DFT results

Q: What does DFT (r2SCAN) give for Zr3PdPt2In3 in P-62m?
A: The volume is 19.5 Å³/atom.

Task: estimate the DFT (r2SCAN) result for Sc3Zr2Bi3 in P63/mcm.
Answer: volume 24.2 Å³/atom